VTe2 in P-6m2, no. 187 / mBEEF / magnetization M: 0.3 μB per atom
HgBe3S3Te in R3m, no. 160 / DFT-LDA (remark: doubtful: it includes the strain energy of another functional's geometry) / E_form: -0.7 eV per atom